| Crystal | Symmetry | Functional | Remark | Result |
|---|---|---|---|---|
| monoclinic CsPdCl3 | C2/m, monoclinic | GGA-PBEsol | - | direction-averaged hole mass m_h (harmonic mean) 2.750 m_0; G_VRH 3.06 GPa; polycrystalline Young's modulus (Hill) 8.25 GPa; Poisson's ratio from the Hill-averaged bulk and shear moduli 0.345; v_L (polycrystal) 1.905 km s⁻¹ |
| tetragonal Cs2KRbTe2 | P-4m2, tetragonal | PBEsol+D3(BJ) | - | direction-averaged hole mass m_h (harmonic mean) 1.719 m_0 |
| cubic Mg6HfO8 | Fm-3m, cubic | r²SCAN | doubtful | direction-averaged hole mass m_h (harmonic mean) 1.950 m_0 |
| monoclinic Li2Al2Te3Se | C2, monoclinic | GGA-PBEsol | - | direction-averaged hole mass m_h (harmonic mean) 0.451 m_0; G_VRH 13.62 GPa; polycrystalline Young's modulus (Hill) 35.75 GPa; highest Γ-point phonon frequency of the simulation cell 355.0 cm⁻¹; excess enthalpy over a mechanical mixture of I-42d LiAlSe2 and I-42d LiAlTe2 6.403 meV atom⁻¹; Poisson's ratio from the Hill-averaged bulk and shear moduli 0.313 |
| BaSnN2 | I-42d | rev-vdW-DF2 | - | direction-averaged hole mass m_h (harmonic mean) 1.223 m_0 |
| monoclinic BiSb3SeTe5 | Cm, monoclinic | r2SCAN+D3(BJ) | doubtful: the gap is so narrow that the bands may be inverted | direction-averaged hole mass m_h (harmonic mean) 0.121 m_0 |
| Sc2InAuO6 | P-1 | GGA-PBEsol | doubtful | direction-averaged hole mass m_h (harmonic mean) 3.321 m_0 |
| orthorhombic BaSr2S3 | Immm, orthorhombic | GGA-PBEsol | - | direction-averaged hole mass m_h (harmonic mean) 0.735 m_0 |
| Cu2ZrS3 | C2/m | r2SCAN+D3(BJ) | doubtful | direction-averaged hole mass m_h (harmonic mean) 1.028 m_0 |
| tetragonal Sn2HfO4 | P42/mbc, tetragonal | r²SCAN | doubtful | direction-averaged hole mass m_h (harmonic mean) 1.557 m_0 |
| YSbO2S | P3m1 | r2SCAN+rVV10 | - | direction-averaged hole mass m_h (harmonic mean) 0.547 m_0 |
| trigonal Y2In3Ga3N8 | P3m1, trigonal | DFT-LDA | - | direction-averaged hole mass m_h (harmonic mean) 0.349 m_0 |
| tetragonal SnSiSe4 | I-4, tetragonal | rev-vdW-DF2 | doubtful | direction-averaged hole mass m_h (harmonic mean) 0.560 m_0 |
| orthorhombic GaB2P3 | Imm2, orthorhombic | rVV10 | - | direction-averaged hole mass m_h (harmonic mean) 0.288 m_0 |
| tetragonal MgCu2SiS4 | I-42m, tetragonal | DFT-LDA | - | direction-averaged hole mass m_h (harmonic mean) 0.591 m_0; G_VRH 29.48 GPa; polycrystalline Young's modulus (Hill) 79.63 GPa; second-order elastic constant C11 118.0 GPa; second-order elastic constant C12 81.57 GPa |
| BaSr7Si16 | Pm | GGA-PBEsol | - | direction-averaged hole mass m_h (harmonic mean) 0.340 m_0; G_VRH 22.97 GPa; polycrystalline Young's modulus (Hill) 57.34 GPa; highest Γ-point phonon frequency of the simulation cell 488.4 cm⁻¹; excess enthalpy over a mechanical mixture of Pnma BaSi2 and Pnma SrSi2 10.58 meV atom⁻¹; Poisson's ratio from the Hill-averaged bulk and shear moduli 0.248 |
| rhombohedral CdTiN2 | R-3m, rhombohedral | r2SCAN+SOC | - | direction-averaged hole mass m_h (harmonic mean) 0.341 m_0 |
| rhombohedral Ga3AlBP5 | R3m, rhombohedral | r2SCAN+SOC | - | direction-averaged hole mass m_h (harmonic mean) 0.269 m_0 |
| PbGe4S2Se3 | R3m | DFT-LDA | doubtful: the gap is so narrow that the bands may be inverted | direction-averaged hole mass m_h (harmonic mean) 0.295 m_0 |
| hexagonal CaCdOTe | P63mc, hexagonal | GGA-PBEsol | - | direction-averaged hole mass m_h (harmonic mean) 0.243 m_0; G_VRH 22.84 GPa; polycrystalline Young's modulus (Hill) 59.80 GPa; second-order elastic constant C11 85.90 GPa; second-order elastic constant C12 40.41 GPa |
| In2Ga2AlP5 | Imm2 | GGA-PBEsol | - | direction-averaged hole mass m_h (harmonic mean) 0.215 m_0; G_VRH 41.76 GPa; polycrystalline Young's modulus (Hill) 106.1 GPa; Poisson's ratio from the Hill-averaged bulk and shear moduli 0.271; theoretical Vickers hardness (H_v, empirical model) 6.305 GPa |
| rhombohedral Na2LiInCl6 | R3, rhombohedral | GGA-PBEsol | doubtful | direction-averaged hole mass m_h (harmonic mean) 4.365 m_0 |
| Ba2AlNbO6 | Fm-3m | r²SCAN | doubtful | direction-averaged hole mass m_h (harmonic mean) 1.237 m_0 |
| monoclinic CsSnH2Br | Cm, monoclinic | DFT-LDA | - | direction-averaged hole mass m_h (harmonic mean) 0.615 m_0 |